DFT results

When cubic O2 Pt3 S2 [P4<sub>2</sub>32] is calculated with DFT (PBEsol) (remark: doubtful: the cell and its end members may not have kept one structure), the ΔE<sub>mix</sub> vs. Pm-3n Pt<sub>3</sub>O<sub>4</sub> and Pm-3n Pt<sub>3</sub>S<sub>4</sub> is 237.9 meV per atom.